DFT results

We ran HSE06 on the (100) surface of Ta8Nb5 in P-1 (10.5 Å film) and found that its work function is 4.13 eV.
When the (001) surface of LaPdSn in Pnma (7.9 Å film) is calculated with HSE06, the work function is 2.93 eV.
When a (1 1 0)-oriented surface of AlRu4Nb3 in P4/mmm, #123 (6.5 Å thick film) is calculated with HSE06, the work function is 4.60 eV.
We ran HISS on a (0 1 0)-oriented surface of Ti3C2O in C2/m, #12 (4.5 Å thick film) and found that its work function is 3.23 eV.
We ran r²SCAN on a (0 1 0)-oriented surface of copper germanium sulfide (Cu2GeS3) in Fdd2, #43 (5.6 Å thick film) (remark: doubtful) and found that its work function is 5.27 eV.
We ran HSE06 on a (1 0 0)-oriented surface of SnIn5Au3 in Imm2, #44 (9.2 Å thick film) and found that its work function is 4.28 eV.
When a (0 1 0)-oriented surface of IrZr2P in P21/m, #11 (5.7 Å thick film) is calculated with r2SCAN+rVV10, the work function is 3.72 eV.
We ran HSEsol+SOC on a (1 1 0)-oriented surface of PdRuAs in F-43m, #216 (8.1 Å thick film) and found that its work function is 4.83 eV.